First-principles data

rev-vdW-DF2 gives the reaction 1/3 [CuCl]3(g) + 1/2 CH3CH2OH(g) → Cu(s) + 1/2 CH3CHO(g) + HCl(g) (remark: this method missed its lab check, putting depositions too far uphill) an electronic reaction energy of 0.21 eV, a reaction free energy with each gas at 1 bar (200 °C) of -0.31 eV, a reaction free energy with each gas at 1 bar (300 °C) of -0.39 eV and a reaction free energy with each gas at 1 bar (400 °C) of -0.48 eV. rev-vdW-DF2 gives the net reaction Ni(CO)4(gas) + 4 N2O(gas) → Ni(solid) + 4 CO2(gas) + 4 N2(gas) (remark: this method missed its lab check, putting depositions too far uphill) an electronic reaction energy of -11.03 eV, a reaction free energy with each gas at 1 bar (200 °C) of -12.85 eV, a reaction free energy with each gas at 1 bar (300 °C) of -13.20 eV and a reaction free energy with each gas at 1 bar (400 °C) of -13.56 eV. r2SCAN+rVV10//rev-vdW-DF2 gives the reaction RuCp2(g) + 45/4 O2(g) → Ru(s) + 10 CO2(g) + 5/2 H2(g) + 5/2 H2O(g) (remark: this method missed its lab check, putting depositions too far uphill) an electronic reaction energy of -45.98 eV, a reaction free energy with each gas at 1 bar (200 °C) of -47.53 eV, a reaction free energy with each gas at 1 bar (300 °C) of -47.83 eV and a reaction free energy with each gas at 1 bar (400 °C) of -48.15 eV. r2SCAN+rVV10//rev-vdW-DF2 predicts that the reaction Co(iPr-amd)2(g) + 17/10 SiH4(g) → Co(s) + 17/10 SiH3N(C(CH3)(NCH(CH3)2))(CH(CH3)2)(g) + 1/4 CH3CH2CH3(g) + 3/5 HCN(g) + 21/20 CH4(g) (iPr-amd: N,N'-diisopropylacetamidinate) (remark: this method missed its lab check, putting depositions too far uphill) has an electronic reaction energy of -1.47 eV, a reaction free energy with each gas at 1 bar (200 °C) of -2.23 eV, a reaction free energy with each gas at 1 bar (300 °C) of -2.40 eV and a reaction free energy with each gas at 1 bar (400 °C) of -2.57 eV.